Task: estimate the PET-OMat-S (machine-learned potential) result for C40 VSi2 in P6222 (+2% uniaxial strain along [0001], other dimensions held).
Answer: elastic strain energy 6.210 meV per atom and σ (uniaxial, tension positive) 7.523 GPa

Task: estimate the PET-OMat-S (machine-learned potential) result for BiNbO4 in No. 36 (uniaxial [010] strain of -1%).
Answer: elastic strain energy 0.373 meV per atom and σ (uniaxial, tension positive) -0.804 GPa

Q: What does PET-OMAD-S (machine-learned potential) give for Ba3SSe2 in No. 71 (shear strain of +4.5% between the [001] and [100] directions)?
A: The elastic strain energy is 8.425 meV per atom and the shear stress is 1.776 GPa.

Task: estimate the PET-MAD-S 1.6 (machine-learned potential) result for ordered ZnSn0.5Ge0.5N2 in No. 31 (biaxial ε∥ = +0.75%, (010) plane).
Answer: elastic strain energy 1.430 meV per atom and average in-plane stress (tensile positive) 2.425 GPa

Task: estimate the GAM result for PbSn4Se5 in No. 12 (biaxially strained by +2.4% in the (001) plane, cell otherwise fixed).
Answer: elastic strain energy 8.978 meV per atom and average in-plane stress (tensile positive) 1.866 GPa

Q: What does MACE-MPA-0 (machine-learned potential) give for IrCoCu2Al6 in No. 156 (shear strain of +6.75% between the [0001] and [1-100] directions)?
A: The elastic strain energy is 15.14 meV per atom and the shear stress is 4.748 GPa.

Q: What does DFT-PBEsol give for TiSn3S7Se in No. 160 (uniaxial [0001] strain of -1%)?
A: The elastic strain energy is 0.597 meV per atom and the σ (uniaxial, tension positive) is -0.772 GPa.

Q: What does HSE12s give for wurtzite InSb in P63mc (+2.4% uniaxial strain along [0001]) (remark: doubtful: the k-mesh, or the interpolation on it, may be too coarse)?
A: The elastic strain energy is 5.637 meV per atom and the σ (uniaxial, tension positive) is 2.334 GPa.

Q: What does DFT-PBEsol give for a 2D sheet of AgSbGa2S5 (biaxially strained in plane by +2%) (remark: doubtful)?
A: The elastic strain energy is 4.231 meV per atom.

Q: What does PET-OMAD-S (machine-learned potential) give for Ni2Ge in No. 194 (uniaxial [11-20] strain of +1.6%)?
A: The elastic strain energy is 1.235 meV per atom and the σ (uniaxial, tension positive) is 2.207 GPa.

Q: What does DFT-PBEsol give for monoclinic ZrO2 in P21/c (+2.25% shear strain between [100] and [010])?
A: The elastic strain energy is 2.409 meV per atom and the shear stress is 2.947 GPa.

Task: estimate the DFT-PBEsol result for scheelite-type NaO4I in No. 88 (biaxial ε∥ = +0.5%, (001) plane).
Answer: elastic strain energy 0.023 meV per atom and average in-plane stress (tensile positive) 0.301 GPa

Task: estimate the PET-MAD-S 1.6 (machine-learned potential) result for TaTiNb4Ge4 in No. 83 (biaxial ε∥ = +0.75%, (110) plane).
Answer: elastic strain energy 1.688 meV per atom and average in-plane stress (tensile positive) 2.156 GPa

Task: estimate the DFT-PBEsol result for Li14P2N6O3 in No. 147 (biaxial ε∥ = -2.4%, (0001) plane).
Answer: elastic strain energy 7.367 meV per atom and average in-plane stress (tensile positive) -5.328 GPa

Task: estimate the DFT-r2SCAN result for La2NiGa10 in I4/mmm (+3% biaxial strain in the (100) plane) (remark: doubtful).
Answer: elastic strain energy 11.22 meV per atom

Q: What does PET-OMAD-S (machine-learned potential) give for tetragonal CaTiO3 in No. 140 (+2.4% [100] uniaxial strain, lateral dimensions fixed)?
A: The elastic strain energy is 5.439 meV per atom and the σ (uniaxial, tension positive) is 6.427 GPa.

Q: What does CHGNet 0.3.0 (machine-learned potential) give for Li2CdSiS2Se2 in No. 9 (biaxial ε∥ = -0.75%, (001) plane)?
A: The elastic strain energy is 0.233 meV per atom and the average in-plane stress (tensile positive) is -0.203 GPa.

Task: estimate the PET-MAD-S 1.6 (machine-learned potential) result for Au2Pb3 in No. 194 (biaxial ε∥ = +0.5%, (0001) plane).
Answer: elastic strain energy 0.272 meV per atom and average in-plane stress (tensile positive) 0.317 GPa

Task: estimate the PET-MAD-S 1.6 (machine-learned potential) result for Pt5CuP in P4/mmm (-0.75% biaxial strain in the (001) plane).
Answer: elastic strain energy 1.777 meV per atom and average in-plane stress (tensile positive) -2.595 GPa

Q: What does DFT-r2SCAN give for PtZr3S6Se2 in No. 166 (uniaxial [0001] strain of +1.6%)?
A: The elastic strain energy is 1.271 meV per atom and the σ (uniaxial, tension positive) is 1.143 GPa.

Q: What does DFT-PBEsol give for wolframite-type GaTaO4 (biaxially strained by +3% in the (001) plane, cell otherwise fixed) (remark: doubtful: two programs disagree under PBEsol)?
A: The elastic strain energy is 26.87 meV per atom.

Q: What does PET-OMat-S+D3(BJ) (machine-learned potential) give for α-Zn3P2 in P42/nmc (-2.4% uniaxial strain along [001])?
A: The elastic strain energy is 2.072 meV per atom and the σ (uniaxial, tension positive) is -1.492 GPa.

Task: estimate the PET-MAD-S 1.6 (machine-learned potential) result for Pt2Al3 in P-3m1 (+2% uniaxial strain along [11-20], other dimensions held).
Answer: elastic strain energy 4.444 meV per atom and σ (uniaxial, tension positive) 4.354 GPa

Task: estimate the PET-MAD-S 1.6 (machine-learned potential) result for ZrNbO4 in No. 166 (uniaxial [0001] strain of +1%).
Answer: elastic strain energy 0.813 meV per atom and σ (uniaxial, tension positive) 2.336 GPa

Task: estimate the DFT-PBEsol result for CsNaOsO4 in No. 82 (+2% [001] uniaxial strain, lateral dimensions fixed).
Answer: elastic strain energy 0.351 meV per atom and σ (uniaxial, tension positive) 0.476 GPa

Task: estimate the MACE-MPA-0+D3(BJ) (machine-learned potential) result for MgGeO3 in No. 11 (+3% [010] uniaxial strain, lateral dimensions fixed).
Answer: elastic strain energy 8.735 meV per atom and σ (uniaxial, tension positive) 7.448 GPa

Task: estimate the SevenNet-l3i5 (machine-learned potential) result for URh2Si2 in No. 139 (biaxially strained by +3.6% in the (110) plane, cell otherwise fixed).
Answer: elastic strain energy 42.69 meV per atom and average in-plane stress (tensile positive) 10.38 GPa

Task: estimate the r2SCAN+D3(BJ) result for dry ice (CO2) (uniaxial [110] strain of -1.5%).
Answer: elastic strain energy 0.534 meV per atom and σ (uniaxial, tension positive) -0.283 GPa

Q: What does DFT-r2SCAN give for ramsdellite TiO2 in No. 62 (uniaxial [001] strain of -1.2%)?
A: The elastic strain energy is 0.405 meV per atom and the σ (uniaxial, tension positive) is -0.936 GPa.

Task: estimate the PET-MAD-S 1.6 (machine-learned potential) result for WIr5 in No. 38 (biaxially strained by +2.4% in the (100) plane, cell otherwise fixed).
Answer: elastic strain energy 32.68 meV per atom and average in-plane stress (tensile positive) 14.43 GPa

Q: What does DFT-r2SCAN give for Ca2Ga2O5 in No. 46 (biaxial ε∥ = +1%, (001) plane)?
A: The elastic strain energy is 1.966 meV per atom and the average in-plane stress (tensile positive) is 2.871 GPa.

Task: estimate the PET-OMat-S+D3(BJ) (machine-learned potential) result for ordered In0.5Ga0.25Al0.25N in No. 38 (uniaxial [100] strain of +1%).
Answer: elastic strain energy 0.849 meV per atom and σ (uniaxial, tension positive) 2.056 GPa